Simulation summary

fluorinated MgO(111), with 13.1 F per nm², top Mg atom (originally bonded to 3 O and 3 F) carrying 1 Cl (the surface has 1 F fewer), 1.22 nm² cell by r2SCAN+rVV10 => Bader charge of the Mg atom 1.75 e, outward displacement of the Mg atom 0.02 Å, length of the Mg atom's shortest bond to the surface 1.97 Å, number of the Mg atom's remaining bonds to the surface 5
ordered In₀.₂₅Al₀.₇₅P in P4̄3m, Mg in an interstitial position (Mgᵢ), chemically ordered alloy by r²SCAN (remark: the guest may have taken a host atom's site) => Bader charge of the Mg atom (defect charge 0) 1.60 e